{"compound": "β-Si3N4", "system": "Ta_Si, charge 0, spin 1/2, about Cs symmetry, nucleus: Ta with 5 N at 1.94 to 2.73 Å, part of the defect and with the most spin", "method": "HSE06", "remark": "transition-metal guests' couplings missed their lab check; much of the isotropic part may be the PAW potential's error; the PAW potential made test molecules' isotropic parts too large; the orbital term is left out, and may be large; the isotropic part lacks core polarization; in a test radical the isotropic part was over 25% off the all-electron value", "smallest-magnitude principal value of the ¹⁸¹Ta hyperfine coupling tensor [MHz]": -124, "principal ¹⁸¹Ta HFCC (second largest in magnitude) [MHz]": -288, "tantalum-181 principal hyperfine parameter of greatest magnitude [MHz]": -332}
{"compound": "m-HfO2", "system": "Ta_i, charge +2, spin 1/2, about C1 symmetry, nucleus: Ta with 7 O at 2.07 to 2.39 Å and 2 Hf at 2.54 to 2.76 Å, part of the defect and with the most spin", "method": "HSE06", "remark": "transition-metal guests' couplings missed their lab check; much of the isotropic part may be the PAW potential's error; the PAW potential made test molecules' isotropic parts too large; the orbital term is left out, and may be large; the isotropic part lacks core polarization; in a test radical the isotropic part was over 25% off the all-electron value", "smallest-magnitude principal value of the ¹⁸¹Ta hyperfine coupling tensor [MHz]": 135, "principal ¹⁸¹Ta HFCC (second largest in magnitude) [MHz]": 142, "tantalum-181 principal hyperfine parameter of greatest magnitude [MHz]": 333}